Calculated properties

PBE0-D3(BJ)//ωB97X-D3(BJ) run on gas-phase dissociative electron attachment e⁻ + CoCp(NMe3) → CoCp⁻ + NMe3 (remark: not checked against measurements; a structure keeps a stray imaginary mode) finished: thermochemical threshold energy at 0 K = 0.57 eV
B2GP-PLYP-D3(BJ)//ωB97X-D3(BJ) run on the gas-phase dissociative ionization e⁻ + MgCp(vinyl) → MgCp + C2H3⁺ + 2 e⁻ (remark: not checked against measurements) finished: thermochemical threshold energy at 0 K = 11.65 eV
B2GP-PLYP-D3(BJ)//ωB97X-D3(BJ) run on gas-phase dissociative electron attachment e⁻ + Sn(OH)(iPr-amd) → Sn(OH) + iPr-amd⁻, iPr-amd: N,N'-diisopropylacetamidinato (remark: not checked against measurements) finished: thermochemical threshold energy at 0 K = 1.79 eV
PBE0-D3(BJ)//ωB97X-D3(BJ) run on gas-phase dissociative electron attachment e⁻ + SbMe2Ph → SbMePh + CH3⁻ (remark: not checked against measurements) finished: thermochemical threshold energy at 0 K = 2.48 eV
CCSD(T)//ωB97X-D3(BJ) run on gas-phase dissociative ionization e⁻ + AlCl2(NEt2) → AlCl2 + NEt2⁺ (rearranged) + 2 e⁻ (remark: not checked against measurements) finished: thermochemical threshold energy at 0 K = 9.17 eV
ωB97M-V//ωB97X-D3(BJ) run on gas-phase dissociative ionization e⁻ + Hf(MeCp)(NMe2)3 → Hf(MeCp)(NMe2)2 + NMe2⁺ (rearranged) + 2 e⁻ (remark: not checked against measurements) finished: thermochemical threshold energy at 0 K = 9.68 eV
ωB97M-V//ωB97X-D3(BJ) run on gas-phase dissociative ionization e⁻ + Mo(C2Me2)(CO)5 → Mo(C2Me2)(CO)4⁺ + CO + 2 e⁻, C2Me2: 2-butyne (remark: not checked against measurements; far from the other functionals) finished: thermochemical threshold energy at 0 K = 7.92 eV
CCSD(T)//ωB97X-D3(BJ) run on the gas-phase dissociative electron attachment e⁻ + NbEtCl4 → NbCl4⁻ + C2H5 (remark: not checked against measurements; a large triples correction) finished: thermochemical threshold energy at 0 K = -0.93 eV